First-principles data

According to harmonic transition-state theory on optB88-vdW//rev-vdW-DF2, the Langmuir–Hinshelwood step N(CH₃)₂* + CH₃OH* → HN(CH₃)₂* + CH₃O* on Mo(110) (remark: the same calculation in rev-vdW-DF2 missed its lab check on barriers) has a base-10 logarithm of the per-site forward rate constant in s⁻¹ at 200 °C and unit coverages of 8.0, a base-10 logarithm of the per-site forward rate constant in s⁻¹ at 300 °C and unit coverages of 8.7, a base-10 logarithm of the per-site forward rate constant in s⁻¹ at 400 °C and unit coverages of 9.3 and a log10 of the reverse rate constant in s⁻¹ at 300 °C, per site at unit coverages of 2.3.
According to harmonic transition-state theory on rev-vdW-DF2, Zn(C₂H₅)₂F* → Zn(C₂H₅)F* + C₂H₅* on Ru(0001) (remark: this method missed its lab check on barriers) has a log10 of the forward rate coefficient in s⁻¹ at 200 °C of 12.2, a log10 of the forward rate coefficient in s⁻¹ at 300 °C of 12.3, a log10 of the forward rate coefficient in s⁻¹ at 400 °C of 12.4 and a log10 of the reverse rate constant in s⁻¹ at 300 °C, per site at unit coverages of 6.8.
At the harmonic transition-state theory on optB88-vdW//rev-vdW-DF2 level, the reaction SiH3Cl* → SiH3* + Cl* on Si-terminated NiSi2(111) precovered with 3.3 (EtCp) per nm² (1.54 nm² surface supercell) (remark: the same calculation in rev-vdW-DF2 missed its lab check on clean surfaces' barriers; the layer has a lower arrangement that the search missed; the barrier may be too high, as the path starts above the reactants' lowest state; the surface itself rearranges; the search may have missed a lower arrangement of the layer) shows a log10 of the forward rate coefficient in s⁻¹ at 200 °C of -3.7, a log10 of the forward rate coefficient in s⁻¹ at 300 °C of -1.1, a log10 of the forward rate coefficient in s⁻¹ at 400 °C of 0.8 and a decadic logarithm of the reactive sticking coefficient at 300 °C in the absence of blocking by the layer of -13.0.
At the harmonic transition-state theory on RPBE//rev-vdW-DF2 level, the surface reaction CHNH₂_ads → NH₂_ads + CH_ads on Al₃Ti(110), Al termination shows a log10 of the forward rate coefficient in s⁻¹ at 200 °C of 8.4, a log10 of the forward rate coefficient in s⁻¹ at 300 °C of 9.4, a log10 of the forward rate coefficient in s⁻¹ at 400 °C of 10.0 and a log10 of the reverse rate constant in s⁻¹ at 300 °C, per site at unit coverages of -1.7.
At the harmonic transition-state theory on RPBE//rev-vdW-DF2 level, the bond-breaking step that turns adsorbed Al(CH₃)Cl into adsorbed Al(CH₃) plus chlorine adatom on Al/Co-terminated CoAl(110) shows a log10 of the forward rate coefficient in s⁻¹ at 200 °C of 10.6, a log10 of the forward rate coefficient in s⁻¹ at 300 °C of 10.8, a log10 of the forward rate coefficient in s⁻¹ at 400 °C of 11.0 and a log10 of the reverse rate constant in s⁻¹ at 300 °C, per site at unit coverages of 9.4.
According to harmonic transition-state theory on optB88-vdW//rev-vdW-DF2, the reaction SiH2F2* → SiH2F* + F* on Si-terminated hexagonal MoSi2(10-11) (remark: the same calculation in rev-vdW-DF2 missed its lab check on barriers) has a log10 of the forward rate coefficient in s⁻¹ at 200 °C of 2.3, a log10 of the forward rate coefficient in s⁻¹ at 300 °C of 3.8, a log10 of the forward rate coefficient in s⁻¹ at 400 °C of 4.9 and a reactive sticking coefficient at 300 °C (log10) of -8.8.
According to harmonic transition-state theory on RPBE//rev-vdW-DF2, the reaction Rh(CH2CHCHCH2)(Cp)* → Rh(cyclo[CCHCHCHCH])(CH2CHCHCH2)* + H* on Rh(111) has a log10 of the forward rate coefficient in s⁻¹ at 200 °C of 6.4, a log10 of the forward rate coefficient in s⁻¹ at 300 °C of 7.4, a log10 of the forward rate coefficient in s⁻¹ at 400 °C of 8.2, a log10 of the reverse rate constant in s⁻¹ at 300 °C, per site at unit coverages of 1.9 and a reactive sticking coefficient at 300 °C (log10) of -5.2.
According to harmonic transition-state theory on r2SCAN+rVV10//rev-vdW-DF2, surface decomposition of SiH₃I* to SiH₃* + I* on the Si termination of tetragonal-phase WSi₂(112) (remark: the same calculation in rev-vdW-DF2 missed its lab check on barriers) has a log10 of the forward rate coefficient in s⁻¹ at 200 °C of 10.5, a log10 of the forward rate coefficient in s⁻¹ at 300 °C of 10.7, a log10 of the forward rate coefficient in s⁻¹ at 400 °C of 10.9, a log10 of the reverse rate constant in s⁻¹ at 300 °C, per site at unit coverages of -2.0 and a reactive sticking coefficient at 300 °C (log10) of -0.7.
According to harmonic transition-state theory on optB88-vdW//rev-vdW-DF2, the reaction Co(tmeda)Cl* → Co(tmeda)* + Cl* on Co/Si-terminated CoSi(100) (tmeda: tetramethylethylenediamine) (remark: the same calculation in rev-vdW-DF2 missed its lab check on barriers) has a log10 of the forward rate coefficient in s⁻¹ at 200 °C of 8.9, a log10 of the forward rate coefficient in s⁻¹ at 300 °C of 9.9, a log10 of the forward rate coefficient in s⁻¹ at 400 °C of 10.6 and a log10 of the reverse rate constant in s⁻¹ at 300 °C, per site at unit coverages of 13.1.
At the harmonic transition-state theory on optB88-vdW//rev-vdW-DF2 level, the reaction Ir(CH2CHCH2)* + H* → Ir* + CH3CHCH2* on Si-terminated IrSi(011) (axes b < a < c) (remark: the same calculation in rev-vdW-DF2 missed its lab check on barriers; the saddle is only one stage's, and another may be higher; the barrier may be far too high, as the path may not begin at the reactant's lowest pose; DFT didn't follow the whole path) shows a base-10 logarithm of the per-site forward rate constant in s⁻¹ at 200 °C and unit coverages of -4.3, a base-10 logarithm of the per-site forward rate constant in s⁻¹ at 300 °C and unit coverages of -1.2, a base-10 logarithm of the per-site forward rate constant in s⁻¹ at 400 °C and unit coverages of 0.9 and a log10 of the reverse rate constant in s⁻¹ at 300 °C, per site at unit coverages of 6.7.
At the harmonic transition-state theory on rev-vdW-DF2 level, the reaction cyclo[CH(O)CH2CH2CHCHCH2CH2CH]* → cod* + O* on Ir(111) (cod: 1,5-cyclooctadiene) (remark: this method missed its lab check on barriers) shows a log10 of the forward rate coefficient in s⁻¹ at 200 °C of 2.4, a log10 of the forward rate coefficient in s⁻¹ at 300 °C of 4.4, a log10 of the forward rate coefficient in s⁻¹ at 400 °C of 5.8 and a log10 of the reverse rate constant in s⁻¹ at 300 °C, per site at unit coverages of 2.0.
At the harmonic transition-state theory on RPBE//rev-vdW-DF2 level, the elementary step CH₃CH₂C(O)CHCHCHCH* + * → CH₃CH₂C(O)CCHCHCH* + H* on Co(0001) shows a log10 of the forward rate coefficient in s⁻¹ at 200 °C of 7.3, a log10 of the forward rate coefficient in s⁻¹ at 300 °C of 8.4, a log10 of the forward rate coefficient in s⁻¹ at 400 °C of 9.1 and a log10 of the reverse rate constant in s⁻¹ at 300 °C, per site at unit coverages of 7.1.
According to harmonic transition-state theory on r2SCAN+rVV10//rev-vdW-DF2, CHCHCHCHCCH* → CHCHCH* + CHCCH* on Si-terminated PtSi(011) (b < a < c) (remark: the same calculation in rev-vdW-DF2 missed its lab check on barriers) has a log10 of the forward rate coefficient in s⁻¹ at 200 °C of -2.5, a log10 of the forward rate coefficient in s⁻¹ at 300 °C of 0.3, a log10 of the forward rate coefficient in s⁻¹ at 400 °C of 2.2 and a log10 of the reverse rate constant in s⁻¹ at 300 °C, per site at unit coverages of -0.5.
At the harmonic transition-state theory on r2SCAN+rVV10//rev-vdW-DF2 level, NH₂* → NH* + H* on the Si-terminated CoSi₂(111) surface (remark: the same calculation in rev-vdW-DF2 missed its lab check on barriers) shows a log10 of the forward rate coefficient in s⁻¹ at 200 °C of -2.1, a log10 of the forward rate coefficient in s⁻¹ at 300 °C of 0.6, a log10 of the forward rate coefficient in s⁻¹ at 400 °C of 2.5 and a log10 of the reverse rate constant in s⁻¹ at 300 °C, per site at unit coverages of 8.1.
According to harmonic transition-state theory on r2SCAN+rVV10//rev-vdW-DF2, SiCl₂I* → SiClI* + Cl* on the Si/Ti-terminated C54-TiSi₂(131) surface (lattice parameters a < b < c) (remark: the same calculation in rev-vdW-DF2 missed its lab check on barriers; the saddle is mainly another motion than the bond's breaking; further bonds break past the saddle) has a log10 of the forward rate coefficient in s⁻¹ at 200 °C of 7.5, a log10 of the forward rate coefficient in s⁻¹ at 300 °C of 8.4, a log10 of the forward rate coefficient in s⁻¹ at 400 °C of 9.0 and a log10 of the reverse rate constant in s⁻¹ at 300 °C, per site at unit coverages of -3.4.
According to harmonic transition-state theory on rev-vdW-DF2, the reaction Al(CH3)2Cl* + ScI3* → Al(CH3)2ClI* + ScI2* on Al/Sc-terminated Al3Sc(111) (remark: this method missed its lab check on barriers; only an estimate, as no saddle converged) has a base-10 logarithm of the per-site forward rate constant in s⁻¹ at 200 °C and unit coverages of -1.8, a base-10 logarithm of the per-site forward rate constant in s⁻¹ at 300 °C and unit coverages of 0.6, a base-10 logarithm of the per-site forward rate constant in s⁻¹ at 400 °C and unit coverages of 2.3 and a log10 of the reverse rate constant in s⁻¹ at 300 °C, per site at unit coverages of 9.4.
According to harmonic transition-state theory on r2SCAN+rVV10//rev-vdW-DF2, the reaction Ni(CH3C(O)CHC(CH2)O)(acac)* → Ni(acac)* + CH3C(O)CHC(CH2)O* on Ni(111) (acac: acetylacetonate) (remark: the same calculation in rev-vdW-DF2 missed its lab check on barriers; its magnetic state may differ from rev-vdW-DF2's) has a log10 of the forward rate coefficient in s⁻¹ at 200 °C of 2.3, a log10 of the forward rate coefficient in s⁻¹ at 300 °C of 4.2 and a log10 of the forward rate coefficient in s⁻¹ at 400 °C of 5.6.
At the harmonic transition-state theory on RPBE//rev-vdW-DF2 level, the reaction Al(EtCp)I2* → Al(EtCp)I* + I* on Al/Ir-terminated IrAl(110) (remark: the barrier may be too low, as DFT didn't follow the whole path; the barrier may be far too high, as the path may not begin at the reactant's lowest pose) shows a log10 of the forward rate coefficient in s⁻¹ at 200 °C of 7.7, a log10 of the forward rate coefficient in s⁻¹ at 300 °C of 8.7, a log10 of the forward rate coefficient in s⁻¹ at 400 °C of 9.4, a log10 of the reverse rate constant in s⁻¹ at 300 °C, per site at unit coverages of 5.8 and a reactive sticking coefficient at 300 °C (log10) of 0.0.
At the harmonic transition-state theory on r2SCAN+rVV10//rev-vdW-DF2 level, the Langmuir–Hinshelwood step Al(CH₃)₃Cl* + WOCl₃* → Al(CH₃)₂Cl* + WO(CH₃)Cl₃* on W(110) (remark: the same calculation in rev-vdW-DF2 missed its lab check on barriers; a bond is so stretched that an adsorbate may be little more than its pieces; the barrier may be far too high, as the path may not begin at the reactant's lowest pose; only an estimate, as no saddle converged; further bonds break past the saddle) shows a base-10 logarithm of the per-site forward rate constant in s⁻¹ at 200 °C and unit coverages of -22.9, a base-10 logarithm of the per-site forward rate constant in s⁻¹ at 300 °C and unit coverages of -16.3 and a base-10 logarithm of the per-site forward rate constant in s⁻¹ at 400 °C and unit coverages of -11.7.
According to harmonic transition-state theory on rev-vdW-DF2, the reaction Mo((CH3)3CNH)(NH)* → Mo((CH3)3CNH2)N* on Mo/N-terminated β-Mo2N(001) (remark: this method missed its lab check on barriers) has a log10 of the forward rate coefficient in s⁻¹ at 200 °C of -10.0, a log10 of the forward rate coefficient in s⁻¹ at 300 °C of -5.8, a log10 of the forward rate coefficient in s⁻¹ at 400 °C of -2.9 and a log10 of the reverse rate constant in s⁻¹ at 300 °C of 1.2.
According to harmonic transition-state theory on RPBE//rev-vdW-DF2, SiHBr₂(ads) → SiHBr(ads) + Br(ads) on TiSi(210) (Si termination, b < c < a setting) has a log10 of the forward rate coefficient in s⁻¹ at 200 °C of 11.6, a log10 of the forward rate coefficient in s⁻¹ at 300 °C of 11.8, a log10 of the forward rate coefficient in s⁻¹ at 400 °C of 12.0 and a log10 of the reverse rate constant in s⁻¹ at 300 °C, per site at unit coverages of 11.1.
According to harmonic transition-state theory on optB88-vdW//rev-vdW-DF2, SiHBr₃* → SiHBr₂* + Br* on the Si-terminated NbSi₂(101̄2) surface (remark: the same calculation in rev-vdW-DF2 missed its lab check on barriers; a lower path, on which other bonds change too, may exist; further bonds break past the saddle) has a log10 of the forward rate coefficient in s⁻¹ at 200 °C of 9.0, a log10 of the forward rate coefficient in s⁻¹ at 300 °C of 9.5, a log10 of the forward rate coefficient in s⁻¹ at 400 °C of 9.9, a log10 of the reverse rate constant in s⁻¹ at 300 °C, per site at unit coverages of -0.3 and a reactive sticking coefficient at 300 °C (log10) of -2.5.